Computed values

## Ti3Sn [Pm-3m], Ca substituting for Sn, 1 in 8
r2SCAN meta-GGA results
density of states within about 0.4 eV of the Fermi level: 1.287 states/eV per atom

## Sc3Ir2In3 [P-62m]
r²SCAN+D3(BJ)-ATM+SOC results
remark: doubtful: it includes the strain energy of another functional's geometry
formation energy: -0.77 eV per atom

## orthorhombic Ca3Zn(100) surface [Pnma], 7.9 Å thick layer
GGA-PBEsol results
density of states within about 0.2 eV of the Fermi level: 1.114 states/eV per atom

## Mg3La2Co2 [C2/m], (100) surface, 14.9 Å film
r2SCAN meta-GGA results
surface energy: 0.72 J/m²

## SiSn [Imm2], neutral Sn vacancy (site 3 of 5), 30-atom cell
r2SCAN meta-GGA results
remark: doubtful: a label or description may not fit the structure that was computed
mean outward shift of the defect site's first shell of neighbours: -0.632 Å
largest shift of a host atom: 2.213 Å

## rhombohedral Rb3NbSe3Te [R3m], neutral native Rb interstitial, supercell of 32 atoms
GGA-PBEsol results
remark: doubtful: the moment doesn't fit the electron count, so bands are partly filled on this k-mesh
computed widest gap near the Fermi level: 1.681 eV
computed gap between filled and empty levels: 0.000 eV

## tetragonal BaPd2P [I41/amd], Ag substitutional on Pd, sublattice concentration 1/16
r2SCAN meta-GGA results
lattice constant a: 5.174 Å
lattice constant c: 15.54 Å
mean distance from the doped site to its 4 nearest neighbours: 2.505 Å
change in volume per atom: 0.605 %

## Mg5CdS6, (010) thin film, ~11 Å thick ({110} of the parent cubic lattice)
HSE12s results
electron affinity: 3.16 eV

## hexagonal Pt6Pd2Cu [P-6m2], Ir substitutional on Pt (next to 3 Pd and 9 Pt), doped with 16.7% iridium
WC results
density of states within about 0.4 eV of the Fermi level: 1.316 states/eV per atom

## tetragonal Ag2MnGeS4 [I-4]
HSE06 hybrid DFT results
computed widest gap near the Fermi level: 2.320 eV
computed gap between filled and empty levels: 2.320 eV
largest spin moment on one atom: 4.416 μB

## orthorhombic Ba5SrTiO8 [Immm]
GGA-PBEsol results
formation energy: -2.78 eV per atom

## orthorhombic Li2SiS3 [Cmc21]
DFT-LDA results
hole mass (harmonic mean over directions): 1.153 m_e